- CePtSn (#189): r2SCAN magnetic moment 0.4 μB/atom